* α-quartz SiO2 (P3221), P on Si's site next to P on Si's site, charge +1, spin 1/2, about C1 symmetry, nucleus: O with 1 P at 1.55 Å and 1 Si at 1.67 Å, 4.24 Å from the atom with the most spin: r²SCAN on HSE06 geometries (remark: this charge is never the stable one; in a test radical the isotropic part was over 25% off the all-electron value) isotropic hyperfine interaction with the oxygen-17 nucleus -7.54 MHz, anisotropic ¹⁷O hyperfine coupling constant b (A∥ = a + 2b) -3.27 MHz
* monoclinic HfO2 (P21/c), Cr on Hf's site, charge 0, spin 1, about C1 symmetry, nucleus: O with 1 Cr at 1.80 Å and 2 Hf at 2.14 to 2.18 Å, 1.8 Å from the atom with the most spin: PBEsol on HSE06 geometries isotropic hyperfine interaction with the oxygen-17 nucleus 4.23 MHz, anisotropic ¹⁷O hyperfine coupling constant b (A∥ = a + 2b) -5.79 MHz, ¹⁷O quadrupolar coupling constant CQ -2.60 MHz, ∫(ρ↑ − ρ↓) dV over the atom's Voronoi cell -0.007 electrons